Calculated properties

| Crystal | Case | Theory | Remark | Quadrupole coupling C_Q of ¹⁷O [MHz] | Field-gradient asymmetry η |
|---|---|---|---|---|---|
| underdense amorphous InGaZnO₄ of density 5.53 g/cm³ | O atom (of a hydroxyl; neighbours Ga at 1.91 Å (which has 4 O), In at 2.08 Å (5 O); H at 0.989 Å; 0.99 Å from the defect) at interstitial H (charge +1; as a hydroxyl; nearest metals Ga at 2.4 Å, Ga at 2.5 Å, In at 2.7 Å, Ga at 2.8 Å and In at 3.5 Å) | HSE06 on r2SCAN geometries | such values missed their lab check; a learned potential made the glass | 6.63 | 0.60 |